Calculated properties

| Crystal | Space group | Functional | Density of states within about 0.2 eV of the Fermi energy [states/eV per atom] |
|---|---|---|---|
| HfCu<sub>4</sub>Al<sub>3</sub> | #123 | HSE06 | 0.242 |
| Sc<sub>3</sub>N<sub>2</sub> | #164 | mBEEF | 0.352 |